Calculated properties

[ωB97M-V//ωB97X-D3(BJ)] TiCl4 + Al(C2H5)3 → Ti(C2H5)Cl3 + Al(C2H5)2Cl (gas-phase ligand exchange) (remark: not checked against measurements): H(TS) − ΣH(isolated starting reactants) at 298 K for step 2 of 2 on the singlet path = -36.8 kJ/mol
[rev-vdW-DF2] reaction of Al(CH3CH(CH2)CH3)3* with TiI4* to form Al(CH3CH(CH2)CH3)3I* and TiI3* on Al-terminated Al3Ti(110): Ti–I distance in the transition state, breaking bond = 3.54 angstrom, Al-I bond length in the transition state (forming bond) = 3.14 angstrom, ν_imag of the transition state (magnitude, slab frozen) = 25 1/cm, net Bader charge of the adsorbate at the transition state = -1.58 e, ZPE correction to Ea,fwd = -0.02 eV
[LC-ωPBE-D3(BJ)/SMD//B3LYP-D4] aqueous Ge-O scission with H2SO4 as the etching species (Ge(OH)3-OSiH3 cluster for SiGe oxide), 3 extra explicit H2O, [preassociated etchant] = 1 M, associative mechanism (remark: this method missed its lab check; the change with temperature is unreliable): log10 of the Eyring rate constant per bond (s⁻¹) at 80 °C and 1 M preassociated etchant = 4.5, log10 of the Eyring rate constant per bond (s⁻¹) at 160 °C and 1 M preassociated etchant = 4.2
[LAK with a full core hole on r²SCAN geometries] InGaZnO4 (amorphous, quench rate = 270 K/ps), O atom (neighbours Zn at 2.00 Å (which has 4 O), In at 2.04 Å (5 O), Ga at 2.04 Å (5 O), In at 2.33 Å (5 O); 2.92 Å from the defect) at an O vacancy (charge 0; the missing O was bonded to 2 In and 2 Zn; nearest metals Zn at 1.7 Å, In at 1.9 Å, In at 2.1 Å, Zn at 2.6 Å and Zn at 3.2 Å), broadening of 1 eV, energy axis shifted so the ZnO peak matches experiment (remark: not checked against measurements; a learned potential made the glass): O K-edge XAS peak cross-section (1st of 4 peaks) = 0.59 Mb, oxygen K-edge photoabsorption cross section at peak 2 of 4 = 0.59 Mb, O K-edge NEXAFS cross section at the 3rd of 4 maxima = 0.90 Mb, oxygen K-edge X-ray absorption cross section at peak 4 of 4 = 0.41 Mb
[r²SCAN+rVV10//rev-vdW-DF2] surface-bound SiH on the (111) facet of iridium, slab area 1.03 × 10⁻¹⁴ cm² per cell: mean energy of formation per adsorbate from SiH4(g) and H2(g) at 1.0 per nm² = -2.35 eV, mean energy of formation per adsorbate from SiH4(g) and H2(g) at 3.9 per nm² = -2.27 eV, mean energy of formation per adsorbate from SiH4(g) and H2(g) at 5.8 per nm² = -2.17 eV, mean energy of formation per adsorbate from SiH4(g) and H2(g) at 7.8 per nm² = -2.09 eV, mean energy of formation per adsorbate from SiH4(g) and H2(g) at 9.7 per nm² = -1.89 eV, mean energy of formation per adsorbate from SiH4(g) and H2(g) at 10.7 per nm² = -1.76 eV
[r²SCAN-D4//ωB97X-D3(BJ)] gaseous BH3, name: borane: AIE = 11.71 eV
[r²SCAN+rVV10 on rescaled rev-vdW-DF2 geometries] Ta in place of one Co atom 0.9 Å below the Co/Si-terminated CoSi(100) surface (remark: the same calculation in rev-vdW-DF2 missed its lab check on pure metals; the slab may have a lower magnetic state): energy of the impurity at this site relative to the same kind of site 4.3 Å deep (negative means more stable here) = -1.98 eV
[r²SCAN] 4H-SiC (space group P63mc, No. 186), defect pair of N in an interstitial position and N in an interstitial position, 4H polytype, charge -2, Cs symmetry, local vibrational mode: the 4th highest of 6 found about its light atoms, mostly of atoms other than the defect's N and N (remark: further local modes may be missing): ω_harm = 1018 1/cm, harmonic frequency with ¹⁵N substituted for ¹⁴N at both N atoms of the defect = 1016 1/cm, ω_harm (one ¹²C → ¹³C, 1.44 Å from defect N) = 993 1/cm
[r²SCAN+rVV10] OH-terminated α-cristobalite SiO2(101) with 4.9 single Si-OH groups per nm², band of the O-H stretch of hydrogen-bonded OH bonded to Si (the lower in wavenumber of 2 such; one mode per cell) at the reacting site after the step O-H* + SiMe2(NMe2)2 → O-SiMe2(NMe2)* + HNMe2, computational cell 1.6 nm² in area (remark: not checked against measurements; the product may have lower forms): IR intensity per cell from the dynamic dipole normal to the surface = 1200 km/mol
[ωB97M-V//r²SCAN+rVV10] amorphous Al2O3 with 7.2 OH per nm², reaction C6H5S* + H* → PhSH at a full inhibitor layer of benzenethiol (bound by PhSH + OH* → C6H5S* + H2O; 2.7 per nm²), 1.11 nm² cell (remark: r2SCAN+rVV10 missed its lab check on layers' densities and losses; one patch of a glass that a learned potential made; the reference surface relaxed to a lower form; the slab has a lower form): Ea = 0.44 eV, reaction energy before product desorption = -0.15 eV
[r²SCAN] amorphous Ta50Si20N30 with one added Na atom, relaxation started from the biggest holes in the network, averaged over sites (remark: not checked against measurements; a learned potential made the glass): solution energy relative to bulk Na = 1.04 eV
[HISS] oxygen vacancy with incorporated sulfur near the interface between amorphous HfO2 and the amorphous In3GaZn2O8 beneath it, 0.5 Å deep in a-In3GaZn2O8, measured from interface 1 (remark: one site in one model; a lower structure may be missing; not checked against measurements): S binding energy at fixed charge state q = +2 (free-atom reference, positive = bound) = 2.30 eV